DFT results

Compound; Space group; Case; Method; G0W0 quasiparticle band gap including spin-orbit coupling (r2SCAN starting point) [eV]; Exchange splitting of the conduction band edge from G0W0 on top of r2SCAN including spin-orbit coupling [eV]; Energy of the lowest unoccupied d level above the conduction band minimum (G0W0 on r2SCAN, with SOC) [eV]
V2Si2O7; P-1, no. 2; start: r²SCAN; spin-polarised G0W0 from r2SCAN (with PBEsol+U's spin-orbit coupling added); 2.59; 0.00; 0.00